Relaxed structures from a DFT study of the gas-phase protolysis Sc(Me-amd)3 + CH3OH → Sc(Me-amd)2(CH3O) + HMe-amd; HMe-amd: N,N'-dimethylacetamidine, Me-amd: N,N'-dimethylacetamidinate

They can include metastable forms and fragments. Learned potentials proposed many of the starting structures.

A free molecule (9 C, 21 H, 4 N, 1 O and 1 Sc atoms, singlet), relaxed in ωB97X-D3(BJ):
36
pbc="F F F"
Sc 0.194 0.667 -0.154
C 0.789 -1.411 -2.867
H 0.562 -2.492 -2.822
H 1.668 -1.276 -3.524
H -0.063 -0.925 -3.367
N 0.963 -0.816 -1.563
C 1.889 -1.226 -0.703
C 2.874 -2.335 -0.985
H 2.764 -2.748 -1.993
H 2.741 -3.146 -0.252
H 3.902 -1.958 -0.867
N 1.884 -0.577 0.457
C 2.814 -0.906 1.51
H 2.725 -1.955 1.851
H 3.869 -0.74 1.219
H 2.614 -0.264 2.381
C -3.013 0.132 -1.376
H -3.794 0.914 -1.33
H -3.511 -0.85 -1.268
H -2.586 0.166 -2.389
N -1.954 0.337 -0.417
C -2.158 0.316 0.895
C -3.505 0.091 1.539
H -4.312 -0.003 0.802
H -3.739 0.926 2.216
H -3.477 -0.824 2.151
N -1.061 0.504 1.624
C -1.099 0.486 3.066
H -1.725 1.295 3.489
H -1.473 -0.471 3.475
H -0.08 0.629 3.454
C 1.069 3.725 -0.858
H 1.296 4.298 0.062
H 0.263 4.263 -1.393
H 1.972 3.753 -1.499
O 0.699 2.421 -0.564

The products' complex (13 C, 31 H, 6 N, 1 O and 1 Sc atoms, singlet), relaxed in ωB97X-D3(BJ):
52
pbc="F F F"
Sc -0.041 0.195 -0.116
C -0.664 2.646 2.133
H -1.708 2.964 1.948
H -0.014 3.309 1.543
H -0.442 2.835 3.2
N -0.4 1.28 1.744
C -1.113 0.262 2.22
C -2.263 0.435 3.184
H -2.345 -0.425 3.862
H -2.163 1.351 3.78
H -3.203 0.499 2.612
N -0.79 -0.91 1.695
C -1.644 -2.058 1.884
H -2.673 -1.896 1.506
H -1.723 -2.371 2.942
H -1.228 -2.91 1.324
C 4.401 1.909 -0.911
H 5.074 1.439 -1.649
H 4.077 2.873 -1.325
H 4.978 2.119 0.006
N 3.216 1.12 -0.654
C 3.185 -0.128 -0.159
C 4.489 -0.813 0.167
H 4.627 -1.681 -0.495
H 5.356 -0.153 0.058
H 4.464 -1.194 1.199
N 2.036 -0.717 0.023
C 2.024 -2.085 0.525
H 2.366 -2.147 1.573
H 0.992 -2.458 0.503
H 2.644 -2.765 -0.085
C -0.402 -2.617 -2.176
H 0.678 -2.801 -2.066
H -0.611 -2.569 -3.262
H -0.928 -3.509 -1.781
N -0.746 -1.403 -1.481
C -1.981 -0.913 -1.514
C -3.094 -1.615 -2.258
H -2.824 -1.727 -3.319
H -4.046 -1.074 -2.194
H -3.235 -2.628 -1.851
N -2.134 0.213 -0.836
C -3.405 0.877 -0.688
H -3.266 1.766 -0.053
H -3.827 1.231 -1.648
H -4.173 0.247 -0.198
C 0.022 2.923 -1.611
H 0.4 3.821 -1.079
H 0.219 3.075 -2.691
H -1.079 2.905 -1.482
O 0.619 1.754 -1.143
H 2.295 1.519 -0.905

The reactants' complex (13 C, 31 H, 6 N, 1 O and 1 Sc atoms, singlet), relaxed in ωB97X-D3(BJ):
52
pbc="F F F"
Sc 0.331 0.067 -0.425
C -1.511 -1.271 2.236
H -1.232 -1.346 3.305
H -1.359 -2.269 1.796
H -2.599 -1.061 2.199
N -0.719 -0.312 1.512
C -0.761 0.982 1.793
C -1.602 1.534 2.92
H -1.372 2.584 3.135
H -2.669 1.458 2.655
H -1.451 0.943 3.836
N -0.036 1.732 0.973
C -0.024 3.173 1.034
H 0.437 3.562 1.962
H -1.031 3.624 0.947
H 0.572 3.554 0.19
C 1.818 -2.475 1.215
H 1.7 -2.098 2.248
H 0.97 -3.148 1.018
H 2.734 -3.093 1.179
N 1.816 -1.424 0.225
C 2.734 -0.468 0.217
C 3.906 -0.417 1.167
H 3.662 0.259 2.003
H 4.144 -1.404 1.582
H 4.797 -0.014 0.665
N 2.471 0.505 -0.649
C 3.229 1.736 -0.633
H 4.28 1.594 -0.949
H 2.767 2.443 -1.339
H 3.24 2.228 0.358
C -0.417 -2.855 -1.892
H 0.669 -3.023 -1.915
H -0.834 -3.208 -2.854
H -0.831 -3.495 -1.09
N -0.653 -1.444 -1.672
C -1.866 -0.961 -1.445
C -3.097 -1.829 -1.331
H -2.989 -2.765 -1.894
H -3.989 -1.298 -1.69
H -3.263 -2.083 -0.272
N -1.897 0.352 -1.225
C -3.075 0.961 -0.647
H -2.846 2.01 -0.405
H -3.943 0.963 -1.334
H -3.394 0.472 0.293
C 0.802 1.13 -3.426
H 1.891 1.086 -3.287
H 0.446 0.128 -3.718
H 0.564 1.854 -4.224
O 0.223 1.535 -2.191
H -0.743 1.293 -2.155
